crystal	symmetry	system	method	remark	result	measured
Sc4COCl4	-	sheet, +1.5% biaxial strain in its plane	PBEsol	-	mean distance to the closest neighbouring atom 2.384 Å; out-of-plane distance between the outermost atoms 5.675 Å; shortest Sc–neighbor distance in the first coordination shell 2.250 Å; longest Sc bond length in the first coordination shell 2.578 Å	-
rocksalt BaSe	Fm-3m, no. 225	+1.5% biaxial strain parallel to (001)	PBE+D3(BJ)	-	strain energy 4.788 meV atom⁻¹; average of the two in-plane principal stresses (tension taken as positive) 1.366 GPa	-
HfZrSeS3O2	-	sheet, -2% biaxial strain in its plane	PBE	doubtful	ionization potential 5.0 eV	-
In5Al2SbAs6	Imm2	-	PET-OMAD-S+D3(BJ) (machine-learned potential)	-	Debye temperature from elastic wave velocities 242.7 K	-
trigonal WHf2SiO8	P3m1, no. 156	pressurized to 8 GPa	optB88-vdW	doubtful: the cell isn't fully relaxed	mean density of states in a window of roughly ±0.4 eV centred on E_F 0.342 states/eV per atom	-
trigonal Sc2YN3	P-3m1, no. 164	+1% biaxial strain parallel to (0001)	LDA	-	mean density of states in a window of roughly ±0.2 eV centred on E_F 0.030 states/eV per atom	-
monoclinic ZrGeSi2O8	C2/m, no. 12	ε_biax = +2.4% in the (001) plane, all other strains zero	GW (G0W0 from PBE)	-	computed minimum vertical band gap 4.618 eV	-
TaNbO5	P2/m	-	r2SCAN	doubtful	hole eff. mass (directional harmonic avg.) 4.616 m0	-
monoclinic Ga3AlO6	Cm, no. 8	-	PBEsol	-	cell volume per atom 10 Å3/atom	-
tetragonal PbTiO3	-	pressurized to 5 GPa	PBEsol	-	volumetric change -5.207 %	-
monoclinic ScInGaN3	Cm, no. 8	-1.6% biaxial strain parallel to (100)	PET-OMAD-S (machine-learned potential)	-	strain energy 5.215 meV atom⁻¹; average of the two in-plane principal stresses (tension taken as positive) -3.905 GPa	-
orthorhombic SiGe	Pmna, no. 53	-	GFN1-xTB (tight binding)	-	cell volume per atom 23 Å3/atom	-
CuAu-ordered InGaSb2	-	-	PBEsol	-	lattice constant a 4.451 Å; lattice parameter c 6.329 Å; theoretical density 5.670 g/cc; mean distance to the closest neighbouring atom 2.702 Å	-
Ge2SSe	-	sheet, +2% uniaxial strain along a shortest lattice vector	PBEsol	-	CBM depth below vacuum 3.5 eV	-
trigonal SnO2	P3_121, no. 152	-	HSE06@PBE	-	computed minimum vertical band gap 3.292 eV	SnO2 (P42/mnm): band gap 3.5 eV (n-type electrode)
hexagonal Ba2SrMn3O9	P6_3/mmc, no. 194	-	PBE+U	-	formation energy per atom -2.5 eV per atom	-
trigonal GaTaC2	P3m1, no. 156	lattice parameters set to GaVC2 values	rSCAN	-	mean density of states in a window of roughly ±0.4 eV centred on E_F 0.284 states/eV per atom	-
tetragonal LaRhGe3	I4mm, no. 107	-1% biaxial strain parallel to (001)	PBE	-	cell volume per atom 20 Å3/atom	-
rhombohedral Li16Nb2N8O	R-3, no. 148	-	PBE	doubtful	hole eff. mass (directional harmonic avg.) 2.961 m0	-
SiSn	P63/mmc	-	r2SCAN	-	formation energy per atom 0.5 eV per atom	-
monoclinic HfMo2N3	Cm, no. 8	-	PET-MAD-S 1.6 (machine-learned potential)	without LO-TO splitting	highest Γ-point phonon frequency 568 1/cm	-
monoclinic MgZn2O3	Cm, no. 8	Cm ordering, 44% unlike pairs	PBEsol	-	formation energy per atom -1.9 eV per atom	-
ZrPtS4	-	ultrathin sheet, uniaxial ΔL/L_0 = -2% along the in-plane direction orthogonal to a shortest lattice vector	SevenNet-0 (machine-learned potential)	without LO-TO splitting	highest Γ-point phonon frequency 317 1/cm	-
cubic LaAlO3	-	ε_biax = +4.5% in the (111) plane, all other strains zero	PBE	-	lowest zone-center optical phonon frequency (negative if imaginary) -40.64 1/cm	-